Compound  Space group  Functional  Density [g/cm³]  Energy above competing phases [meV/atom]  Cohesive energy [eV/atom]  States at Fermi level [per eV per atom]
Ta4As3Te  P-6m2  r²SCAN  12.19  149  5.77  0.44